Si dangling bond with one Ge, one O and one Si neighbour near the interface of HfO2/SiO2 on (001)-oriented Si0.75Ge0.25 strained to Si, 0.6 Å into the Si0.75Ge0.25 from interface 1, the upper (001) face of Si0.75Ge0.25 against SiO2, total charge 0, reaction: Si• + H2O → Si-OH + H by RPBE (remark: one path at one site in one model; the released atom ends up bonded, not free; an end point may not be fully relaxed; the path dips below its start; the products have a lower arrangement; not checked against measurements) → reaction energy (final less initial state) -0.17 eV
near-interface V_O, SiO2 on Si-strained Si0.5Ge0.5(001), 0.1 Å into the amorphous SiO2 from interface 1, total charge +1, reaction: among the atoms of Si-H-Si, a step that breaks Si-H and forms Si-Si and O-H by r²SCAN (remark: one path at one site in one model; not checked against measurements) → reaction energy (final less initial state) 0.86 eV